* unsupported (101) nanosheet comprising 6 cationic layers of t-ZrO2 (P42/nmc), indexed on a 3.6 × 3.6 × 5.2 Å cell, with 2 H2O taken up on each face, doped with 1 Sr for Zr and 1 O vacancy per 45 Å² cell, dopants in the outermost cation layer: PBEsol on r2SCAN+rVV10 geometries (remark: not checked against measurements; sensitive to the arrangement of H) doping-induced change in the vacuum level difference (dopant-side surface minus opposite surface) -1.08 eV
* a free-standing (-111) film of 6 cation layers cut from monoclinic (P21/c) ZrO2, with 2 H2O taken up on each face, doped with 1 Ti for Zr per 44 Å² cell, dopants in the outermost cation layer: r2SCAN on r2SCAN+rVV10 geometries (remark: not checked against measurements; sensitive to the arrangement of H) doping-induced change in the vacuum level difference (dopant-side surface minus opposite surface) -0.25 eV
* unsupported (101) nanosheet comprising 6 cationic layers of t-HfO2 (P42/nmc), indexed on a 3.6 × 3.6 × 5.2 Å cell, with 2 H2O taken up on each face, doped with 2 Gd for Hf and 1 O vacancy per 45 Å² cell, dopants in the middle layers: LDA on r2SCAN+rVV10 geometries (remark: not checked against measurements; the doped film is only metastable; sensitive to the arrangement of H; its sign can depend on which middle layer the dopants took) vacuum-level step of the doped film minus that of the undoped film (each as the originally higher-level face minus the other) 0.73 eV